Ni(CH3CH(CH2)CH3)(tmeda)Cl adsorbed on Al-terminated NiAl(100), tmeda: tetramethylethylenediamine by rev-vdW-DF2 (remark: some starts fell apart, so it may be short-lived) → intra-adsorbate Ni–Cl bond length 2.42 Å